First-principles data

formula; symmetry; case; theory; remark; result
Ba4Ge2SeS7; P1; -; r²SCAN; -; energy of formation -1.71 eV per atom
MgSnPSb; I212121; -; DFT-LDA; -; energy of formation -0.18 eV per atom
Mo₂Te₈TiW; Pmm2; at 2 GPa; r²SCAN+rVV10; -; "lattice constant a 3.548 Å; lattice constant b 13.55 Å; lattice constant c 6.177 Å; density 8.077 g/cm³; mean distance to the nearest neighbour 2.716 Å; shortest distance from W to its first shell of neighbours 2.717 Å"
Rb₃Se₄V; I4̄3m; -; GGA-PBEsol; doubtful: the cell is unstable against strain in DFT; "elastic constant C11 36.81 GPa; elastic constant C12 4.30 GPa; elastic constant C44 -5.30 GPa"
As₃HgO₆Tl; R3; -; HSE03; -; bulk modulus 29 GPa
Ag₂Al₆Cu; P3̄m1; -; r²SCAN; -; "resistivity from phonons at 300 K (in the basal plane) 6.330 μΩ cm; resistivity from phonons at 300 K (along c) 7.099 μΩ cm; electron-phonon coupling constant λ 0.348; electrons' mean free path at 300 K 16.80 nm"
Au₂SnY₂; Immm; -; r²SCAN; -; energy of formation -0.84 eV per atom
Ag₃KRb₂Sb₂; R3̄m; -; HLE16; doubtful; mean electron mass 0.30 electron masses